At the hybrid DFT (HSE06) level, NiWSe4 in P2/c shows an enthalpy of formation of -0.2 eV per atom.

At the DFT (r2SCAN) level, CuAsO4 in I-4 shows a volume of 13 Å³ per atom.

At the DFT (r2SCAN) level, In3Ga2P4Sb in Cm (+2.25% shear strain between [100] and [010]) shows an E_strained − E_unstrained of 1.171 meV/atom and a shear component of the stress tensor of 0.664 GPa.

At the GFN1-xTB (tight binding) level, Pd7Zn in I4/mmm shows a polycrystalline shear modulus in the Voigt-Reuss-Hill approximation of 13.57 GPa, an E_VRH of 39.20 GPa, a C11 of 128.6 GPa, a C12 of 123.0 GPa, a C13 of 110.3 GPa and a C33 of 126.6 GPa.